| compound | space group | functional | remark | result |
|---|---|---|---|---|
| orthorhombic intermetallic Sc<sub>5</sub>Cr | Cmmm | r2SCAN | not the ground state | ΔE<sub>f</sub> 0.05 eV atom⁻¹ |
| tetragonal Zn<sub>5</sub>OSe<sub>4</sub> | I-4m2 | PBEsol | - | elastic Debye temperature θ<sub>D</sub> 282.4 K |